Calculated properties

The band of the C-H stretch of CH3 bonded to N (the 2nd highest in wavenumber of 3 such; 2 modes per cell) at the reacting site after the step SiMe3(NMe2) → SiMe3* + NMe2* on adsorbate-free (0001) surface of the α polymorph of Al2O3 (1.4 nm² cell) was studied in r2SCAN+rVV10 (remark: not checked against measurements; the product may have lower forms), where its infrared intensity per cell for polarization perpendicular to the surface equals 100 km/mol.
Within r2SCAN+rVV10, the band of the scissor of NH2 bonded to Si (7 modes per cell) at the reacting site before the step N-H* + MoF6 → N-MoF5* + HF on β-Si3N4(0001) with 6.0 NH2 and 6.0 NH per nm² (1.5 nm² cell) (remark: not checked against measurements) is found to have an infrared intensity per cell for polarization perpendicular to the surface of 220 km/mol.